Ta5Mn4Co (P4/mmm) by PBEsol → density of states within about 0.2 eV of the Fermi level 0.425 states/eV per atom, spin polarisation near the Fermi level 14.22 %, largest spin moment on one atom 1.172 μB
Ti$_{4}$AgAl$_{5}$ (P4/mmm, tetragonal) by OFR2 → density of states within about 0.2 eV of the Fermi level 0.695 states/eV per atom
Nb$_{3}$B$_{4}$ (Immm, orthorhombic), (100) biaxial strain, ε = +2% by r²SCAN → density of states within about 0.2 eV of the Fermi level 0.297 states/eV per atom, energy relative to the unstrained cell 15.19 meV/atom, mean in-plane stress, positive in tension 11.12 GPa
IrNi$_{3}$Cu$_{4}$ (I4/mmm, tetragonal), under 15 GPa pressure by LDA → density of states within about 0.2 eV of the Fermi level 1.423 states/eV per atom, spin polarisation near the Fermi level -24.72 %, largest spin moment on one atom 0.298 μB